Calculated properties

LaAu2ZnGa2 in P-3m1 by HSE06 → formation energy -0.6 eV/atom